Simulation summary

| compound | symmetry | theory | remark | result |
|---|---|---|---|---|
| cubic Na₃TeF | Pm-3m | r2SCAN meta-GGA | - | energy above the hull (EAH) 0.0 meV/atom; cohesive energy 3.13 eV per atom; density ρ 3.52 g/cm^3; SOC-corrected formation energy -1.855 eV per atom |
| monoclinic VSrSi₂O₆ | C2/c | r2SCAN+U | - | B/G ratio 1.83; longitudinal elastic wave velocity (vl) 7.23 km s⁻¹; transverse sound velocity 4.07 km s⁻¹; average speed of sound 4.52 km s⁻¹; Debye temperature 591 K; minimum lattice thermal conductivity 1.6 W/m·K |
| rhombohedral Sn₄Pd₅Mg₄ | R3m | r2SCAN meta-GGA | - | visible light transmission (VLT) through a 10 nm film 66 %; width of the energy range where the principal components of Re ε differ in sign 0.00 eV; mean interband ε″ (800–2500 nm) 30 |
| monoclinic BiTi₃Te | P2₁/m | r2SCAN meta-GGA | - | ρλ along the worst axis 71.6 ×10⁻¹⁶ Ω m² |
| CaLaIn6 | P4/mmm | r2SCAN meta-GGA | - | R at λ = 450 nm 73 %; R at λ = 550 nm 78 %; R at λ = 633 nm 78 %; R at λ = 650 nm 78 % |
| monoclinic Fe₃Fr₂F₈ | C2/m | r2SCAN+U shifted to the HSE06 gap | - | refractive index in the long-wavelength limit 1.53; electronic contribution to the dielectric constant 2.35; refractive index at 589 nm 1.55; Δn(λ → ∞) 0.014; birefringence at 589 nm 0.015; reciprocal dispersive power 58 |
| Ba2MgPt2 | Immm | r2SCAN meta-GGA | metallic, and in good metals electrons carry most of the heat | B/G ratio 2.40; longitudinal elastic wave velocity (vl) 2.81 km s⁻¹; transverse sound velocity 1.46 km s⁻¹; average speed of sound 1.63 km s⁻¹; Debye temperature 161 K; minimum lattice thermal conductivity 0.35 W/m·K |
| Heusler GaMnCo₂ | - | r2SCAN meta-GGA | - | interband part of Im ε(ω) at a photon energy of 3 eV 33; interband part of Im ε(ω) at a photon energy of 5 eV 6.9 |
| orthorhombic Sr₂GeSi | Amm2 | r2SCAN meta-GGA | - | interband part of Im ε(ω) at a photon energy of 0.5 eV 11; interband part of Im ε(ω) at a photon energy of 0.75 eV 11; interband part of Im ε(ω) at a photon energy of 1 eV 11; interband part of Im ε(ω) at a photon energy of 1.25 eV 5.1; interband part of Im ε(ω) at a photon energy of 1.5 eV 5.1; interband part of Im ε(ω) at a photon energy of 2 eV 7.8 |
| triclinic TaZnO₃ | P-1 | r2SCAN meta-GGA | - | zz component of the Zn electric-field-gradient tensor in its principal axis system 14.0 ×10²¹ V/m²; asymmetry parameter of the electric field gradient at Zn 0.90; size of the Zn NMR quadrupolar coupling CQ 41.4 MHz; highest nuclear quadrupole resonance frequency of zinc 11.1 MHz; zz component of the Ta electric-field-gradient tensor in its principal axis system -34.6 ×10²¹ V/m²; asymmetry parameter of the electric field gradient at Ta 0.10 |
| tetragonal Au₂AgSr₅ | I4/mcm | r2SCAN meta-GGA | - | interband part of Im ε(ω) at a photon energy of 3 eV 1.6; interband part of Im ε(ω) at a photon energy of 5 eV 3.1 |
| cubic InAgCa₂ | Fm-3m | r2SCAN meta-GGA | - | NN Ca–Ag separation 3.26 Å; NN Ca–In separation 3.26 Å |